compound, symmetry, functional, remark, highest Γ-point phonon frequency [cm⁻¹]
V₂MnTeO₇, P1̄, r2SCAN+U, without LO-TO splitting, 915
Pd₅Fe₃, Cmmm, r2SCAN meta-GGA, without LO-TO splitting, 232
Ca2Bi2O5, P-1, r2SCAN meta-GGA, without LO-TO splitting, 640
CrSb₃P₆O₂₄, R3, r2SCAN+U, without LO-TO splitting, 1284